compound	space group	experiment	functional	result
hexagonal perovskite BaNiO₃	-	-	r2SCAN+rVV10	density 6.24 g/cm³; cohesive energy 5.16 eV/atom
TbCuS₂	P2₁/c, monoclinic	-	r2SCAN	density 6.38 g/cm³; energy above competing phases -20 meV/atom
Ca₃Sn₁₂(BO₃)₁₀	P1̄, triclinic	-	r2SCAN	density 4.00 g/cm³; energy above competing phases 50 meV/atom; cohesive energy 5.66 eV/atom
MoO₃	Pc, monoclinic	MoO3 (orthorhombic, Pnma): cohesive energy 2136 kJ/mol, or 5.535 eV per atom (atomization energy at 0 K); MoO3 (rhombic, Pnma): density 4.7 g/cm³	r2SCAN+rVV10	density 4.62 g/cm³; energy above competing phases 17 meV/atom; cohesive energy 5.71 eV/atom